Mn2 Pd8 S1 (space group No. 123) by r2SCAN meta-GGA => 3d orbital population per Mn atom (occupied states) 5.4, manganese 3d band centre (filled states only, Fermi level at zero) -2.89 eV, 4d orbital population per Pd atom (occupied states) 9.3, palladium 4d band centre (filled states only, Fermi level at zero) -2.78 eV, 3p orbital population per S atom (occupied states) 4.3, sulfur 3p band centre (filled states only, Fermi level at zero) -6.21 eV
YGa2 (space group P6/mmm) by r2SCAN meta-GGA => smallest gallium–gallium separation d_min 2.41 Å, shortest Y–Ga bond length 3.18 Å